According to r²SCAN+rVV10, the etch step (*Si)2(*SiH)SiH + H(g) → (*Si)(*SiH)SiH2 + *Si• (H• breaking the Si-Si back bond; biaxially strained by +2%) on Si(100)-2×1 with the dangling bond of every dimer atom saturated by one H (simulation cell of 1.23 nm²) (remark: this method missed its lab check on barriers; for an etchant aimed at that atom, though a free one may go elsewhere; no saddle was found; semilocal DFT tends to lower or remove radicals' barriers) has an activation barrier (from the start of the path) of 0.00 eV.

At the ωB97M-V//r²SCAN+rVV10 level, the reaction O-Sb(OEt)2* + H2O + H2O → O-Sb(OH)(OEt)* + EtOH + H2O (co-reactant's ligand exchange; following O-H* + Sb(OEt)3 → O-Sb(OEt)2* + EtOH; the grafted Sb is bonded to one O of the surface) on alpha-cristobalite SiO2 (101) surface, single silanol coverage 4.9 /nm² (A = 1.63 nm² per surface cell) (remark: r2SCAN+rVV10 missed its lab check on barriers) shows an activation barrier (from the adsorbed state) of 0.95 eV, a transition-state energy (relative to the separated reactants) of -0.29 eV, a reverse barrier (from the adsorbed products) of 0.23 eV and an overall barrier (largest rise from any state to a later one, desorption included) of 1.51 eV.